DFT results

When Ba2NiTiO6 in R-3m is calculated with HSE06, the calculated band gap is 3.26 eV.
We ran PBEsol on Al2VO4(PO4) in P1 and found that its calculated least direct gap is 3.70 eV.
When Zn3Y2P4 in P63/mmc is calculated with r²SCAN, the formation energy is -1.00 eV per atom.
We ran LDA on MoRuP2 in P63/mmc and found that its depth of absorption at 30.4 nm by TDDFT is 15.3 nm, its depth of absorption at 58.4 nm by TDDFT is 7.6 nm, its reflectance at 30.4 nm by TDDFT is 0.81 % and its reflectance at 58.4 nm by TDDFT is 35.5 %.
When AcCa2HF6 in Imm2 is calculated with HSE06, the calculated least direct gap is 6.19 eV.
When Ba3HfO5 in P4/mmm is calculated with r2SCAN+rVV10, the volume is 17.8 Å³ per atom.
We ran r²SCAN on cubic antiperovskite manganese copper nitride and found that its density is 6.60 g/cm³, its cohesive energy is 4.00 eV/atom and its states at Fermi level is 0.29 per eV per atom.
When tetragonal La-1111 is calculated with r²SCAN, the formation energy is -2.01 eV per atom.
When TaZrCAs in P-3m1 is calculated with r²SCAN, the density is 9.79 g/cm³, the cohesive energy is 6.97 eV/atom and the states at Fermi level is 0.161 per eV per atom.
We ran rev-vdW-DF2 on Sn2SeI2 in R-3m and found that its calculated excess of a free layer's least direct gap over its band gap is 0.00 eV, its depth of a free layer's highest filled level below the vacuum's is 5.56 eV, its step in the vacuum level across a free layer is 0.00 eV, its calculated excess of a free layer's band gap over the crystal's is 0.38 eV and its net moment of a free layer is 0 μB per nm².
We ran r²SCAN on InRhRb2H6 in Fm-3m and found that its hole mass in the heaviest direction is 0.15 mₑ, its holes' distance to the next band at their edge is 1.37 eV, its electrons' least distance to the next band, among the states near their edge is 0.00 eV, its holes' least distance to the next band, among the states near their edge is 1.26 eV and its complexity factor of the electrons is 60.0.
When NiK2S2 in Immm is calculated with r²SCAN, the electronic permittivity is 5.12.
When α-Pd3Nb is calculated with r2SCAN, from the optical spectrum, the plasma energy of the free electrons is 4.52 eV.
We ran r2SCAN, from the optical spectrum on Sr2GeSiC6 in P-6m2 and found that its plasma energy of the free electrons is 4.85 eV.
When Al4ZrC4 in P-3m1 is calculated with PBEsol, the rise of pressure for each kelvin at fixed volume and 300 K by PBEsol is 3.23 MPa/K.
When Pt2PdIrLi4 in P-6m2 is calculated with r2SCAN+rVV10, from the Fermi surface, the mean plasma frequency is 6.63 eV.